Calculated properties

Compound	Symmetry	System	Method	Remark	Result
dinickel silicide	Pnma	off-center O on Ni's site, Ni (4c), 1NN: Si, 2.29 Å	RPBE + defect scattering theory	not checked against measurements; another form has nearly the same energy	orientationally averaged specific residual resistivity (dilute limit) 33.2 μΩ cm per at.%
RhSi	P213	interstitial N	LAK + defect scattering theory	not checked against measurements; only the initial slope, as a whole at.% may add far less; may not be converged with the cell's size	dρ_0/dc (c → 0) 455 μΩ cm per at.%
nickel monoaluminide	Pm-3m	off-center C on Ni's site	RPBE + defect scattering theory	not checked against measurements	dρ_0/dc (c → 0) 12.9 μΩ cm per at.%
Ir-Al compound IrAl	Pm-3m	substitutional Mg impurity at the Al site	RPBE + defect scattering theory	not checked against measurements; may not be converged with the cell's size; spin-orbit coupling would change it	dρ_0/dc (c → 0) 0.689 μΩ cm per at.%